LiSrP [P6_3/mmc]; DFT-r2SCAN; Li-site Vzz 0.36 ×10²¹ V/m²; Li quadrupolar asymmetry parameter ηQ 0.00; magnitude of the Li quadrupole coupling constant 0.350 MHz; highest nuclear quadrupole resonance frequency of lithium 0.175 MHz; Sr-site Vzz -1.65 ×10²¹ V/m²; Sr quadrupolar asymmetry parameter ηQ 0.00
CaPdZnGa [R3m]; DFT-r2SCAN; Ca-site Vzz -2.32 ×10²¹ V/m²; Ca quadrupolar asymmetry parameter ηQ 0.00; magnitude of the Ca quadrupole coupling constant 2.29 MHz; highest nuclear quadrupole resonance frequency of calcium 0.490 MHz; Pd-site Vzz 10.5 ×10²¹ V/m²; Pd quadrupolar asymmetry parameter ηQ 0.00